Calculated properties

We ran r²SCAN, with independent particles on Ta4GeTe in #129 and found that its film's extinction coefficient k at 193 nm is 2.70, its film's refractive index n at 193 nm is 1.76 and its thickness for an optical density of 3 at 193 nm is 39 nm.
We ran r2SCAN meta-GGA on C15 YRh2 and found that its phonon-limited resistivity at 300 K along the best direction in r2SCAN, with any correction for spin-orbit coupling is 24.49 μΩ cm.
We ran evGW0 from r²SCAN on LiCoO2 in #227 and found that its least direct gap by evGW0 is 3.37 eV.
When MgNbB4 in #47 is calculated with anisotropic Eliashberg theory in r²SCAN, the superconducting temperature by anisotropic Eliashberg theory in r2SCAN, with any correction for spin-orbit coupling is 0.0 K.
When MnCo5Ge2(100) in #123 is calculated with r2SCAN meta-GGA, the surface energy is 1.9 J/m².
When Ag2Sc3AsTe4 in R-3m is calculated with r2SCAN meta-GGA, the volume is 25 Å³ per atom.
We ran r2SCAN meta-GGA on La12Sc7Ga12SbO48(10-11) in #148 (remark: may be polar) and found that its surface energy is 1.5 J/m².
When RbB2PO6 in #33 is calculated with r2SCAN meta-GGA, the formation energy is -2.5 eV per atom.
When ZnMo3Te2Se2 in #2 is calculated with r²SCANh, the theoretical band gap is 1.3 eV.
We ran HSE06 hybrid DFT on pyrochlore Y2Ge2O7 and found that its lattice thermal conductivity along a at 300 K by the Boltzmann equation in HSE06 is 6.33 W/(m K), its lattice thermal conductivity along b at 300 K by the Boltzmann equation in HSE06 is 6.33 W/(m K), its lattice thermal conductivity along c at 300 K by the Boltzmann equation in HSE06 is 6.33 W/(m K), its free path beyond which half of the heat is carried at 300 K by the Boltzmann equation in HSE06 is 41.0 nm, its mean lattice thermal conductivity with one isotope of each element at 300 K by the Boltzmann equation in HSE06 is 6.35 W/(m K) and its share of the heat-carrying phonons' scattering that is by four-phonon collisions at 300 K by the Boltzmann equation in HSE06 is 13.0 %.
We ran r²SCAN+U with the gap of HSE06, with independent particles on Ti4GeV2O15 in C2/c and found that its film's extinction coefficient k at 248 nm is 1.49 and its film's refractive index n at 248 nm is 2.94.
We ran r2SCAN meta-GGA on Ti4TaN5 in #160 and found that its volume is 10 Å³ per atom.